Computed values

Compound  Symmetry  System  lab value  Theory  Result
Ba2ZrCrO6  I4/mmm  neutral Cr interstitial, 30-atom cell  -  PBEsol  DOS within ~0.4 eV of E_F 0.261 states/eV per atom; spin polarization near the Fermi level 94.87 %; cell spin magnetic moment 11.96 μB; max. atomic spin moment m_s 2.823 μB
GaP  P4₂/mnm, tetragonal  selenium atom occupying a phosphorus lattice site (Se_P), 1 out of 16  undoped GaP (phase not stated): band gap 2.32 eV (77 K)  LMBJ  theoretical largest spacing between adjacent energy levels near the Fermi level 1.884 eV; theoretical E_gap (HOMO-LUMO) 0.000 eV
SnGe5Si2  Pmm2  neutral Ge vacancy (next to 3 Ge and 1 Si), 32-atom cell, from the pure elements  -  r²SCAN  ΔE_f 3.24 eV
Ti2VC2  C2/m  neutral V-on-Ti antisite (4-fold site), 30-atom cell  -  r²SCAN  mean radial displacement of the defect's first coordination shell (positive outward) -0.040 Å; maximum host-atom displacement 0.050 Å
HfSeTi₂  -  film, in (110) orientation,, film thickness ~10 Å, plane indexed on the ordered lattice, V replacing the outermost Ti atoms  -  PBEsol  net spin moment 0.22 μB/atom
C₂NbSc  P6₃/mmc, hexagonal  (112̄0) surface, 4.8-Å-thick slab  -  r²SCAN  DOS within ~0.2 eV of E_F 0.477 states/eV per atom
Hf2Ta2CN3  P-3m1  -  -  r²SCAN+D3(BJ)  theoretical energy gap 0.00 eV
IrNi₄Sc₅  P4/mmm, tetragonal  (1 0 1) surface, 9.2-Å-thick slab  -  vdW-DF-cx  DOS within ~0.2 eV of E_F 0.692 states/eV per atom
chalcopyrite AgGaSe₂  I4̄2d, tetragonal  rhenium atom occupying a silver lattice site (Re_Ag), 12.5% Re doping  -  r²SCAN  lattice constant a 5.997 Å; c-axis length 11.07 Å; average bond length at the dopant site (4 nearest neighbors) 2.393 Å; volumetric strain based on volume per atom 0.039 %
Au₅SrZn  -  film, in (100) orientation,, with a thickness of about 11 Å  -  MS-B86bl  E_vac − E_F 4.39 eV
InO₄Sb  Cmmm, orthorhombic  -  -  PBEsol  cell volume per atom 12.4 Å³ per atom
BeHg2Te3  P3m1  -  -  PBEsol  C33 91.20 GPa; C44 15.89 GPa; Poisson's ratio (Voigt–Reuss–Hill average) 0.336